Sb8Te3 (R-3m), (01-18) surface / r2SCAN+rVV10 / E_vac − EF 4.3 eV
Er5Si3 (P63/mcm), (10-12) surface / r²SCAN / E_vac − EF 3.5 eV
Y3Zr2N4 (yttrium zirconium nitride) (C2/m), (31-2) surface / r²SCAN / E_vac − EF 2.7 eV
Mo3NiB3 (Cmcm), (130) surface, no spin / r²SCAN / E_vac − EF 4.8 eV
Pd5B (palladium boride) (P2_1/c), (12-1) surface / r²SCAN / E_vac − EF 4.6 eV
TbMgNi (Cmcm), (111) surface, no spin / r²SCAN / E_vac − EF 3.5 eV
K3As2Te4(10-1) surface (C2/c) / r²SCAN / E_vac − EF 4.8 eV
HfZr2C2 (hafnium zirconium carbide) (Fddd), (100) surface / r²SCAN / E_vac − EF 3.4 eV
Hf2NiAl3 intermetallic (R-3m), (11-23) surface, no spin / r²SCAN / E_vac − EF 4.1 eV
DyNi2P2 (dysprosium nickel phosphide) (I4/mmm), (102) surface, no spin / r²SCAN / E_vac − EF 4.3 eV
Hf2TiSi2 (P4/mbm), (100) surface / GGA-PBEsol / E_vac − EF 3.9 eV
Ca2Ir (Fm-3m), (111) surface / r²SCAN / E_vac − EF 2.5 eV
Pd7SnSb2 (palladium tin antimonide) (I4/mmm), (103) surface / r²SCAN / E_vac − EF 4.5 eV
Mn3Co4Ga intermetallic (Im-3m), (211) surface / r²SCAN / E_vac − EF 3.7 eV
HfNbB4 (hafnium niobium boride) (Immm), (101) surface / r2SCAN+rVV10 / E_vac − EF 4.0 eV
CaIrAl4Si2 (calcium iridium aluminum silicide) (P4/mmm), (001) surface / r²SCAN / E_vac − EF 3.0 eV